First-principles data

Crystal; System; Theory; Remark; log10 of the net rate per site in s⁻¹ at 250 °C, for this reaction in the absence of competing ones; log10 of the net rate per site in s⁻¹ at 400 °C, for this reaction in the absence of competing ones; log10 of the net rate per site in s⁻¹ at 550 °C, for this reaction in the absence of competing ones
bare TiN(100); "reaction MoCl5 → MoCl4* + Cl* at a full inhibitor layer of bis(dimethylamino)dimethylsilane (bound by SiMe2(NMe2)2 → SiC4H12N* + C2H6N*; 1.1 per nm²), 1.78 nm² cell, gas at 10 Pa"; transition-state theory on rev-vdW-DF2//r²SCAN+rVV10; "not checked against measurements; from a constrained structure, not a true saddle; other bonds change too; the product can fall back, so it assumes a further step that takes 1 s; with estimated vibrations"; 2.0; 1.7; 1.5